We ran DFT-PBEsol on PtPd5 (space group P-6m2) and found that its DOS near E_F (about ±0.4 eV) is 1.830 states/eV per atom.
When the Pu-Ir compound PuIr2 (space group Fd-3m, no. 227) is calculated with DFT-r2SCAN, the DOS near E_F (about ±0.4 eV) is 1.614 states/eV per atom, the DOS spin polarization near E_F is 69.82 % and the max. atomic spin moment m_s is 4.888 μB.